Calculated properties

Formula  Case  Functional  Remark  N-H bond length (charge state 0) [Å]  Harmonic N-H stretch wavenumber (charge state 0) [cm-1]  Anharmonic N-H stretch wavenumber (charge state 0) [cm-1]  Harmonic N-D stretch wavenumber (charge state 0) [cm-1]  Anharmonic N-D stretch wavenumber (charge state 0) [cm-1]
N on Si's site with added H near the interface of SiO2 on Si0.75Ge0.25(001) strained to Si  2.4 Å from interface 1 on the Si0.75Ge0.25 side  r²SCAN  one site in one model; this method missed its lab check  1.020  3262  2988  2384  2240